Computed values

Within r2SCAN+rVV10, Ba2CaGa2P4 (C2/m, no. 12) (evaluated at temperature T = 600 K) is found to have a frequency at 50% cumulative lattice thermal conductivity of 47 cm^-1 and a frequency at 90% cumulative lattice thermal conductivity of 140 cm^-1.

Within r²SCAN, gadolinium orthogallate (Pnma, no. 62) (evaluated at temperature T = 300 K) is found to have a frequency at 50% cumulative lattice thermal conductivity of 64 cm^-1 and a frequency at 90% cumulative lattice thermal conductivity of 213 cm^-1.

Cu3VTe3Se (R3m, no. 160) (evaluated at temperature T = 600 K) was studied in r²SCAN, where its frequency at 50% cumulative lattice thermal conductivity equals 34 cm^-1 and its frequency at 90% cumulative lattice thermal conductivity equals 65 cm^-1.

copper chromium diselenide (R3m, no. 160) (evaluated at temperature T = 300 K) was studied in r²SCAN, where its frequency at 50% cumulative lattice thermal conductivity equals 36 cm^-1 and its frequency at 90% cumulative lattice thermal conductivity equals 117 cm^-1.